Computed values

t-HfO2:Tm (P42/nmc) with 6.25% Tm on the cation sublattice and 1.56% charge-compensating V_O on the O sublattice (fully relaxed Hf30Tm2O63 supercell, one special quasi-random structure) was studied in DFT-r2SCAN (remark: not checked against measurements; the tetragonal cell is distorted, and is tetragonal only on average), where its ⟨ε∞⟩ equals 4.66.
Within r2SCAN+rVV10, tetragonal (P42/nmc) ZrO2:Al,Cl with Al at a cation-site fraction of 6.25% and Cl at an anion-site fraction of 3.12% (fully relaxed Zr30Al2O62Cl2 supercell, one special quasi-random structure) (remark: not checked against measurements) is found to have a ⟨ε∞⟩ of 4.99.
Within DFT-PBEsol, (Sr, Nb) co-doped monoclinic ZrO2 (P21/c) with 3.12% Sr and 6.25% Nb on the cation sites (fully relaxed Zr29Nb2SrO64 supercell, one special quasi-random structure) (remark: not checked against measurements) is found to have a ⟨ε∞⟩ of 5.39.
tetragonal (P42/nmc) HfO2 with Se on 3.12% of the anion sites (stress-free, Hf32O62Se2 cell) was studied in DFT (LDA) (remark: not checked against measurements; the tetragonal cell is distorted, and is tetragonal only on average), where its ⟨ε∞⟩ equals 5.42.